Calculated properties

HSE06 predicts that interstitial N next to interstitial N in wurtzite AlN (P63mc) (charge -1, spin 1/2, about C1 symmetry, nucleus: N with 2 N at 1.33 to 1.43 Å and 2 Al at 1.80 to 2.04 Å, part of the defect, 1.33 Å from the atom with the most spin) has an isotropic ¹⁴N hyperfine coupling a of 5.97 MHz, an axial ¹⁴N hyperfine coupling b (A∥ = a + 2b) of 12.5 MHz, a quadrupole coupling eQVzz/h of ¹⁴N of 4.16 MHz, a field-gradient asymmetry η of 0.65, a net spin on the atom (in its Voronoi cell) of 0.211 electrons and a net s spin on the atom (in its PAW sphere) of 0.005 electrons.